DFT results

- AlIn5P6 in P-31m: hybrid DFT (HSE06) (remark: doubtful: the cell and its end members may not have kept one structure) energy of mixing from AlP and InP in the P63/mmc structure 34.84 meV/atom